Task: estimate the HSE result for HfZrLi2 in P4mm.
Answer: bulk modulus 36 GPa

Task: estimate the PET-MAD-S 1.6 (machine-learned potential) result for orthorhombic MoWSi in Pmmn, no. 59.
Answer: bulk modulus 230 GPa

Q: What does GGA-PBEsol give for orthorhombic Mg2SrSi2O7 in Imm2, no. 44?
A: The bulk modulus is 135 GPa.

Task: estimate the PET-OMat-S (machine-learned potential) result for Sn4GePb3 in Pmm2.
Answer: bulk modulus 32 GPa

Q: What does GGA-PBEsol give for NaCaLaH6 in P3?
A: The bulk modulus is 42 GPa.

Q: What does HSE give for hexagonal Ir3SrB2 in P6/mmm, no. 191?
A: The bulk modulus is 241 GPa.

Task: estimate the MACE-MPA-0 (machine-learned potential) result for rhombohedral Mo3SnSe8 in R-3, no. 148.
Answer: bulk modulus 82 GPa

Q: What does HSE give for SrYAlGa3 in R3m?
A: The bulk modulus is 62 GPa.

Task: estimate the PET-MAD-S 1.6 (machine-learned potential) result for trigonal CdNaCsS2 in P3m1, no. 156.
Answer: bulk modulus 30 GPa

Task: estimate the GGA-PBEsol result for orthorhombic AuPtIrMn in Pmmm, no. 47 (remark: not the ground state).
Answer: bulk modulus 239 GPa

Q: What does GGA-PBEsol give for rhombohedral InLiS2 in R-3m, no. 166?
A: The bulk modulus is 54 GPa.

Task: estimate the SevenNet-l3i5 (machine-learned potential) result for Hf4ZrCu in P4/mmm.
Answer: bulk modulus 97 GPa